First-principles data

single interstitial K atom in a-Ta40W35Si25, seeded in the largest open-volume sites and relaxed, site-averaged
functional: PBEsol on r2SCAN geometries
remark: the same calculation in r2SCAN missed its lab check; a learned potential made the glass; single hops understate the barrier to diffusion
energy barrier of the most facile single hop: 1.80 eV
saddle-point energy of the lowest-barrier hop relative to bulk K: 7.55 eV

single interstitial Au atom in a-Pd80Si20, seeded in the largest open-volume sites and relaxed, site-averaged
functional: RPBE on r2SCAN geometries
remark: the same calculation in r2SCAN missed its lab check; a learned potential made the glass; other atoms move most in some hops; single hops understate the barrier to diffusion
energy barrier of the most facile single hop: 0.67 eV

single interstitial Ti atom in a-Zr41Si11N48, seeded in the largest open-volume sites and relaxed, site-averaged
functional: PBEsol on r2SCAN geometries
remark: the same calculation in r2SCAN missed its lab check; a learned potential made the glass; the electronic state varies in some hops; single hops understate the barrier to diffusion
energy barrier of the most facile single hop: 1.19 eV

single interstitial Na atom in a-W39Si23N38, seeded in the largest open-volume sites and relaxed, site-averaged
functional: PBEsol on r2SCAN geometries
remark: the same calculation in r2SCAN missed its lab check; a learned potential made the glass; the glass settled further at some sites; single hops understate the barrier to diffusion
energy barrier of the most facile single hop: 2.35 eV
saddle-point energy of the lowest-barrier hop relative to bulk Na: 1.91 eV